{"formula": "MgYPdAg", "sg": "F-43m, no. 216", "xc": "SevenNet-l3i5 (machine-learned potential)", "minimum optical phonon frequency ω_min at the Γ point (imaginary modes negative) [cm⁻¹]": 59.96}